CsTl3Br8 (space group P-3m1) / r2SCAN+rVV10 / nearest-neighbour bond length d(Tl–Br): 2.56 Å / nearest-neighbour bond length d(Cs–Br): 3.65 Å
Co2PtTe6 (space group P-31m) / r2SCAN+rVV10 / L*: 79 / a* (CIELAB colour): -4 / colour coordinate b*: 2 / chroma (C*_ab): 4
AuO6RhTe (space group P-31c) / HSE06 / magnitude of the largest Au magnetic moment within atomic spheres: 0.84 μB / magnitude of the largest O magnetic moment within atomic spheres: 0.12 μB
Pt5SiAs (space group P4/mmm) / r2SCAN / Re(ε) at 633 nm: 1.1 / imaginary part of the dielectric function at 633 nm: 36
Ca2Ni12Si7 (space group P-6) / r2SCAN / Ca 3d partial density of states at the Fermi level per eV per Ca atom: 0.51 / Ni 3d partial density of states at the Fermi level per eV per Ni atom: 0.57 / Si 3p partial density of states at the Fermi level per eV per Si atom: 0.39
Na2Li2NiF6 (space group P-31m) / r2SCAN+U / mean Na Bader volume: 7.9 Å^3 / mean Li Bader volume: 2.8 Å^3 / mean Ni Bader volume: 8.9 Å^3 / mean F Bader volume: 14.4 Å^3
Cl8Fe2KV (space group P-1) / r2SCAN+U+rVV10 / effective mass of electrons: 26.00 m_e
CMg2SbSc (space group P4/mmm) / HSE06 / calculated band gap including spin-orbit coupling: 0.00 eV